compound; symmetry; method; result; measured
Al5Sr3; P6_3/mmc; DFT (r2SCAN); "λ at the reflectance dip 740 nm; R_min at the reflectivity dip 49 %"; -
Cs3S8Y3Zr; R-3m; r2SCAN + SOC; "valence-band spin-splitting energy 0.00 meV; coefficient α of the SOC-induced valence-band spin splitting 0.00 eV Å; spin splitting Δ_CB 0.00 meV; CB spin-splitting coefficient α 0.00 eV Å"; -
MnTa2O6 (manganese tantalate); Pbcn; r2SCAN+U; "shear modulus μ 70.2 GPa; elastic modulus (E) 183 GPa; Poisson coefficient 0.30; calculated density 8.00 g/cm3; bulk modulus (K) 152 GPa; universal anisotropy factor A_U 0.21"; density 8.1 g/cm³ (tantalite)
Cr4Fe; C2/m; DFT (r2SCAN); "stiffness coefficient c44 122 GPa; stiffness coefficient c55 122 GPa; stiffness coefficient c66 116 GPa; stiffness coefficient c15 3.5 GPa; stiffness coefficient c25 -3.8 GPa; stiffness coefficient c35 5.2 GPa"; -
AsPt8Zn2; P4/mmm; DFT (r2SCAN); "unscreened Drude plasma frequency ħω_p 4.65 eV; lowest bare plasma energy over all polarisations 4.38 eV; energy of the lowest plasmon mode 23.48 eV; localized surface plasmon resonance quality factor −ε_1/ε_2 at 633 nm 0.35; total solar absorptance of an opaque surface 33 %; daylight transmittance of a 10 nm film 14 %"; -
Ni4Ti3Zn; R-3m; DFT (r2SCAN); "ε_2^inter(0.5 eV) 75; ε_2^inter(0.75 eV) 34; ε_2^inter(1 eV) 24; ε_2^inter(1.25 eV) 19; ε_2^inter(1.5 eV) 14; ε_2^inter(2 eV) 13"; -
BiVO3F; P21/c; r2SCAN+U; "depth of the opposite-spin VBM below the overall VBM 1.37 eV; energy of the other spin channel's band edge above the conduction band minimum 0.71 eV"; -
InSn3; I4/mmm; DFT (r2SCAN); "nearest-neighbour In–Sn distance 3.30 Å; distance between nearest tin atoms 3.30 Å"; -
PtW; Pmma; DFT (r2SCAN); "stiffness coefficient c11 635 GPa; stiffness coefficient c12 172 GPa; stiffness coefficient c13 199 GPa; stiffness coefficient c22 591 GPa; stiffness coefficient c23 198 GPa; stiffness coefficient c33 534 GPa"; -
AsBTa4; P4/mcc; DFT (r2SCAN); "unscreened Drude plasma frequency ħω_p 3.71 eV; lowest bare plasma energy over all polarisations 3.44 eV; energy of the lowest plasmon mode 21.99 eV; total solar absorptance of an opaque surface 42 %; daylight transmittance of a 10 nm film 19 %; width of the hyperbolic frequency range 0.00 eV"; -
As4Cr3Mn; P2/m; DFT (r2SCAN); magnetic moment per atom 1.63 μB/atom; -
Fe2IrPt; P4/mmm; DFT (r2SCAN); "unscreened Drude plasma frequency ħω_p 4.48 eV; lowest bare plasma energy over all polarisations 3.58 eV; energy of the lowest plasmon mode 20.02 eV; total solar absorptance of an opaque surface 36 %; daylight transmittance of a 10 nm film 8 %; width of the hyperbolic frequency range 0.00 eV"; -
Nb2MoFe; P4/mmm; DFT (r2SCAN); "relative change in magnetic moment per unit volumetric strain, (dM/M)/(dV/V) 2.57; bulk modulus (K) 187 GPa"; -
BiO4Ru; Pc; DFT (r2SCAN); abs(m_spin) on Ru (SOC) 1.18 μ_B; -
TlHg2InF8; P-1; DFT (r2SCAN); "In 5s orbital occupancy per atom 0.4; normalized first moment of the occupied In 5s projected density of states about the VBM -6.05 eV; In 5p orbital occupancy per atom 0.5; normalized first moment of the occupied In 5p projected density of states about the VBM -4.39 eV; F 2p orbital occupancy per atom 5.6; normalized first moment of the occupied F 2p projected density of states about the VBM -3.54 eV"; -
CoMn2O12P3; P-1; r2SCAN+U; atomic volume 11.7 A^3/atom; -